DFT results

Within DFT (PBEsol), NbTa₂K₃O₉ in No. 123 (+1% biaxial strain in the (110) plane) is found to have an out-of-plane strain normal to (110) of -0.661 %.

Within r2SCAN+D3(BJ)-ATM, spinel CdY₂S₄ in No. 227 (at 0.5 GPa) is found to have an electron effective mass of 0.26 m_0.

Within DFT (PBEsol), Ge₄Si in No. 74 (-3% biaxial strain in the (001) plane) is found to have a lattice constant a of 3.859 Å, a lattice constant b of 3.861 Å, a c of 28.63 Å, a density of 4.961 g/cc, an average nearest-neighbor distance of 2.396 Å and a shortest bond length from Si to its first coordination sphere of 2.350 Å.

Within DFT (PBEsol), NiGe in F-43m is found to have a density of electronic states g(E) within roughly 0.2 eV on either side of the Fermi level of 0.525 states/eV per atom, a mean magnitude of the group velocity on the Fermi surface of 7.846 10⁵ m/s and an energy relative to the Pnma phase of 686.8 meV atom⁻¹.

Within vdW-DF-C09, MgZn2S2Se in P3m1 (remark: without LO-TO splitting) is found to have an ω_max(Γ) of 366 cm^-1.

Within PET-OMat-S (machine-learned potential), SnCd₅ in No. 155 (+2% biaxial strain in the (0001) plane, other dimensions held) is found to have an elastic strain energy of 5.329 meV atom⁻¹ and a ⟨σ∥⟩ (tension positive) of 1.658 GPa.

Within PBE+U, Eu3Ni2In7 in Cmmm is found to have a largest on-site spin moment of 6.750 μ_B.

Within DFT (PBE), AlGaInP₃ in No. 156 (started as P3m1 (form 2)) is found to have a relative energy E_rel vs. the P3m1 (form 1) polymorph of -1.280 meV atom⁻¹.